| compound | space group | case | theory | lowest optical phonon at the zone centre (negative if imaginary) [cm⁻¹] | mean electronic relative permittivity | long-wavelength refractive index (mean over directions) |
|---|---|---|---|---|---|---|
| RbMgCuSe2 | #13 | same cell size and shape as KMgCuSe2 | r2SCAN | -41.54 | 4.459 | 2.112 |